Calculations on 2H-SiC (P63mc) (from an initial WZ structure) with PET-OMat-S (machine-learned potential) yield an energy per atom referenced to the P3m1 structure of 5.93 meV per atom.